Calculated properties

crystal  symmetry  theory  formation energy [eV/atom]
AlPt₅Li₂  Pbam, No. 55  r²SCAN  -0.7